| Compound | Symmetry | System | Theory | Calculated largest energy gap near the Fermi level [eV] | Calculated E_gap (HOMO-LUMO) [eV] |
|---|---|---|---|---|---|
| Mg3S2Se | I-4m2 | neutral O interstitial (O_{i}), simulation box of 30 atoms | DFT (PBEsol) | 2.370 | 2.370 |